r²SCAN molecular dynamics run on restructured clean monoclinic ZrO2(001) slab, recoil ejection of Zr from the surface, kick along the outward normal to the Zr atom, which has 5 Zr-O bonds to the surface and lies 0.92 Å below the highest atom, 1.07 nm² cell at 0 K, one trajectory after a recoil of 12.57 eV, the departing fragment being the kicked atoms with any ligands that hung on them, less any that have broken away (remark: may be off, as the trajectory didn't conserve energy well) finished: magnetic moment within the departing fragment's atomic spheres (at 10.17 fs) = 0.00 μB, magnetic moment within the departing fragment's atomic spheres (at 22.06 fs) = 0.00 μB, magnetic moment within the departing fragment's atomic spheres (at 35.79 fs) = 0.00 μB, magnetic moment within the departing fragment's atomic spheres (at 48.92 fs) = 0.00 μB, magnetic moment within the departing fragment's atomic spheres (at 66.3 fs) = 0.00 μB, magnetic moment within the departing fragment's atomic spheres (at 86.32 fs) = 0.00 μB
r²SCAN molecular dynamics run on α-cristobalite SiO2(101) with 4.9 F per nm², then modified (O replaced by 2 F: 0.6 per nm²), recoil ejection of SiF2 from the surface, E_recoil = 17.87 eV applied to SiF2 as a whole along the outward surface normal, 2 Si-O surface bonds, Si 1.00 Å below the topmost atom, 1.63 nm² cell, 0 K, single trajectory, desorbing fragment = kicked atoms and any ligands dragged along, minus those lost finished: magnetic moment within the departing fragment's atomic spheres (at 7.52 fs) = 0.00 μB, magnetic moment within the departing fragment's atomic spheres (at 15.42 fs) = 0.00 μB, magnetic moment within the departing fragment's atomic spheres (at 26.15 fs) = 0.00 μB, magnetic moment within the departing fragment's atomic spheres (at 43.38 fs) = 0.00 μB, magnetic moment within the departing fragment's atomic spheres (at 78.43 fs) = 0.00 μB